Computed values

Y4SiAs2Se(100) slab (space group I-4m2), t_film = 5.7 Å by SOGGA => E_vac − E_F 3.7 eV
Ti2RuSi2(100) slab (space group P4/mbm), t_film = 9.2 Å by HSE => E_vac − E_F 4.4 eV
HfVGe(001) slab (space group P4/nmm), t_film = 21.6 Å by r²SCAN => E_vac − E_F 2.8 eV
TiVN(11-20) slab (space group P3m1), t_film = 8.7 Å by optB88-vdW => E_vac − E_F 3.0 eV
TiNb10 (space group C2/m), (001) surface, 6.2 Å film by r2SCAN+D3(BJ)-ATM => E_vac − E_F 3.8 eV
NiCu3Al(11-20) slab (space group R3m), t_film = 9.1 Å by r²SCAN (remark: doubtful) => E_vac − E_F 4.4 eV
ZrCuGa(100) slab (space group Pnma), t_film = 6.5 Å by HISS => E_vac − E_F 4.6 eV
Mg2AuAg(110) slab (space group Fm-3m), t_film = 11.5 Å by r2SCAN+D3(BJ)-ATM+SOC => E_vac − E_F 4.1 eV
Sc2AgGa(110) slab (space group P4/mmm), t_film = 9.3 Å by DFT-LDA => E_vac − E_F 4.0 eV
La3AgAl3Ge2(10-10) slab (space group P-62m), t_film = 12.6 Å by HSE03 => E_vac − E_F 2.4 eV
BaMnPF (space group P4/nmm), (100) surface, 5.9 Å film by r²SCAN => E_vac − E_F 2.5 eV
Ca3PdCu, slab cut parallel to the (010) plane, roughly 8 angstroms thick, using the ordered phase's crystallographic axes, outermost calcium atoms replaced by lanthanum by WC => E_vac − E_F 1.9 eV
Sr6Pt2Pd (space group P-31m), (10-11) surface, 14.1 Å film by r²SCAN => E_vac − E_F 2.6 eV
Al2SiSe (space group I-42d), (110) surface, 6.0 Å film by GGA-PBEsol (remark: doubtful) => E_vac − E_F 4.9 eV
Ti2Se3(10-11) slab (space group R-3c), t_film = 10.3 Å by GGA-PBEsol => E_vac − E_F 5.0 eV
CoCuAl (space group P21/m), (100) surface, 15.4 Å film by GGA-PBEsol => E_vac − E_F 4.5 eV